Simulation summary

rev-vdW-DF2 run on La2Pd4As3P (P-4m2), Ag substituting for Pd (site 1 of 3), 1 in 16 finished: electronic density of states near the Fermi level (within about 0.4 eV) = 0.347 states/eV per atom
LAK run on Ca8Sb5Te (I-4), Pb_Sb center (site 1 of 2), 1-in-10 replacement (remark: doubtful: it includes the strain energy of another functional's geometry) finished: energy of substitution = 1.42 eV
BEEF-vdW run on CaYSe2F(100) surface (P4/nmm), 5.9 Å thick (remark: doubtful: the cell's symmetry or starting geometry may have kept it from a lower structure) finished: ionization potential (IP) = 4.92 eV
LDA run on CaMgSn6 (P4/mmm), Ca_Mg^{0} center, 32-atom simulation cell finished: electronic density of states near the Fermi level (within about 0.4 eV) = 0.447 states/eV per atom
GGA-PBEsol run on CoNi5(101) surface (P4/mmm), 11.9 Å thick finished: electronic density of states near the Fermi level (within about 0.2 eV) = 1.417 states/eV per atom, degree of spin polarisation around EF = -77.53 %, highest spin moment of any atom = 1.859 Bohr magnetons
r²SCAN run on TaNbRu6 (I4/mmm) finished: electronic density of states near the Fermi level (within about 0.4 eV) = 1.068 states/eV per atom
r²SCAN run on CsRb2K2LiBi2 (R-3m) finished: Voigt–Reuss–Hill shear modulus = 5.18 GPa, Young's modulus E in the Hill approximation = 13.55 GPa, elastic stiffness c11 = 25.87 GPa, elastic stiffness c12 = 7.86 GPa, elastic stiffness c13 = 2.89 GPa, elastic stiffness c33 = 26.90 GPa
HSE run on Au4In3SnSb4 (Cm), neutral In vacancy (next to 4 Au, 3 Sb and 3 Sn), 36-atom cell finished: electronic density of states near the Fermi level (within about 0.4 eV) = 0.322 states/eV per atom
PET-MAD-S 1.6+D3(BJ) (machine-learned potential) run on Al6AsSb5 (Cm), V_Sb^{0} center (site 3 of 5), 48-atom supercell, referenced to the pure elements finished: defect formation enthalpy ΔHf = 3.75 eV
OFR2 run on A15 Mo3Sn (Pm-3n), Ga_Sn center, 1-in-8 replacement finished: electronic density of states near the Fermi level (within about 0.4 eV) = 0.569 states/eV per atom
SevenNet-0 (machine-learned potential) run on MnCo4In (F-43m), V_Mn^{0} center, 24-atom supercell, referenced to the pure elements finished: defect formation enthalpy ΔHf = 1.25 eV
LDA run on Ag8CuIn3 (P3m1), V_Ag^{0} center (site 6 of 8), 48-atom supercell, referenced to the pure elements (remark: doubtful: it includes the strain energy of another functional's geometry) finished: defect formation enthalpy ΔHf = 0.79 eV
GGA-PBEsol run on Mg6CdZnO8 (C2/m), N_O center (site 3 of 4), x_N = 12.5% (remark: doubtful: the moment doesn't fit the electron count, so bands are partly filled on this k-mesh) finished: total spin magnetic moment of the cell = 0.750 Bohr magnetons, highest spin moment of any atom = 0.439 Bohr magnetons
LDA run on CaZnGe (P-6m2), (11-20) surface, 8.4 Å film finished: electronic density of states near the Fermi level (within about 0.2 eV) = 0.187 states/eV per atom
r²SCAN run on Cr2As(001) surface (P4/nmm), 6.2 Å thick finished: specific surface energy = 0.93 J/m²
r2SCAN+SOC run on Ti2Pd3In (P-3m1), Sc_Ti center (next to 3 In, 8 Pd and 3 Ti), 1-in-12 replacement finished: energy of substitution = -0.94 eV
r2SCAN+SOC run on Ti3AgAl4 (P2/m), W_Ti center (next to 8 Al and 4 Ti), x_W = 16.7% finished: electronic density of states near the Fermi level (within about 0.4 eV) = 0.575 states/eV per atom
GGA-PBEsol run on InGa4Al3N8 (Pm), neutral Ga-on-In antisite, 64-atom cell, from the pure elements finished: defect formation enthalpy ΔHf = -1.70 eV
HISS run on Pb2SeTe (I41/amd), (100) surface, 9.4 Å film finished: ionization potential (IP) = 4.80 eV
LDA run on Hf2ZrV2Se10 (C2/m), two-dimensional structure, 1 monolayer finished: electronic density of states near the Fermi level (within about 0.2 eV) = 0.589 states/eV per atom, degree of spin polarisation around EF = 85.34 %, highest spin moment of any atom = 1.292 Bohr magnetons
GGA-PBEsol run on MoRu7(11-20) surface (P-6m2), 4.1 Å thick finished: vacuum work function = 4.46 eV
SG4 run on Ti2TlC (P63/mmc), B substituting for C, 1 in 8 finished: energy of substitution = 1.21 eV
GGA-PBEsol run on RuAsTe(001) surface (P2_1/c), 8.8 Å thick finished: specific surface energy = 1.21 J/m²
LDA run on W3Se2Te4 (P-6m2), I_Se center, 1-in-8 replacement (remark: doubtful: it includes the strain energy of another functional's geometry) finished: energy of substitution = 1.38 eV
HSE run on HgCr2O4 (Fd-3m), Zn_Hg center, 1-in-4 replacement (remark: doubtful: it includes the strain energy of another functional's geometry) finished: energy of substitution = -2.79 eV
BEEF-vdW run on Nb5W2Mo5 (C2/m), V_Mo^{0} center (next to 2 Mo and 6 Nb), 36-atom supercell, referenced to the pure elements (remark: doubtful: it includes the strain energy of another functional's geometry) finished: defect formation enthalpy ΔHf = 3.49 eV
GGA-PBEsol run on MnZnTi2O6 (R3), In_Zn center, 1-in-4 replacement finished: total spin magnetic moment of the cell = 19 Bohr magnetons, highest spin moment of any atom = 4.009 Bohr magnetons
HSE run on Zn8Se3Te5 (P3m1), Sb_Se center (site 3 of 3), 1-in-9 replacement finished: theoretical highest occupied to lowest unoccupied eigenvalue gap = 0.000 eV
r2SCAN+SOC run on Sc3Cu2Ga3 (Cmcm), Sn_Ga center (10-fold site), 1-in-18 replacement finished: electronic density of states near the Fermi level (within about 0.4 eV) = 0.557 states/eV per atom
HSE12s run on L12-ordered CoPt3, Pd_Pt center, 1-in-24 replacement finished: electronic density of states near the Fermi level (within about 0.4 eV) = 0.509 states/eV per atom, degree of spin polarisation around EF = -10.41 %, total spin magnetic moment of the cell = 30.13 Bohr magnetons, highest spin moment of any atom = 2.669 Bohr magnetons
OFR2 run on Ga4Fe4N (I4/mmm) finished: total magnetic moment per atom = 0.28 μB/atom
SevenNet-0 (machine-learned potential) run on SrIn2I4 (C2/m) finished: Voigt–Reuss–Hill shear modulus = 2.91 GPa, Young's modulus E in the Hill approximation = 7.62 GPa, Hill-averaged Poisson ratio = 0.308, polycrystalline P-wave velocity = 1.570 km s⁻¹, polycrystalline shear wave velocity = 0.827 km s⁻¹, Debye temperature (elastic) = 76.84 K